Calculated properties

When polar Pca2₁ Hf0.5Zr0.5O2 with cation-site fractions of 12.5% Y and 12.5% Nb (at zero stress, one Hf12Zr12Y4Nb4O64 SQS realization, spatially uniform switching, roles of polar and spacer layers exchanged) is calculated with r²SCAN+rVV10 (remark: not checked against measurements; another path to the same state is lower), the switching barrier is 73.2 meV per formula unit.